Simulation summary

TiCdO2Cl2 (Pmm2, #25) was studied in MACE-MPA-0+D3(BJ) (machine-learned potential), where its min. optical phonon freq. at Γ (imag. as negative) equals -112.6 cm^-1. Ga4ScYN6 (Cm, #8) was studied in PBE, where its electron effective mass equals 0.42 m0. CuK2Sb (Cmcm, #63) was studied in PBE, where its harmonic mean of the directional hole effective masses equals 1.320 m0. wurtzite beryllium selenide was studied in PBEsol, where its Voigt–Reuss–Hill shear modulus equals 52.83 GPa, its Hill-averaged Young's modulus equals 129.7 GPa, its c11 equals 155.4 GPa, its c12 equals 47.43 GPa and its c13 equals 31.73 GPa. VTaO5 (P21/m, #11) (+2.4% biaxial strain parallel to (001)) was studied in HSE06, where its calculated energy band gap equals 3.05 eV. NbHfN2 (P-6m2, #187) was studied in PBEsol, where its average volume per atom equals 11.1 A^3/atom. SnSi5 (P3m1, #156) was studied in LDA, where its Voigt–Reuss–Hill shear modulus equals 51.58 GPa, its Hill-averaged Young's modulus equals 128.3 GPa, its c11 equals 154.5 GPa, its c12 equals 52.35 GPa, its c13 equals 39.88 GPa and its c33 equals 176.8 GPa. CrRe2 (P-3m1, #164) (+1.2% biaxial strain parallel to (10-10)) was studied in LDA, where its average volume per atom equals 13.7 A^3/atom.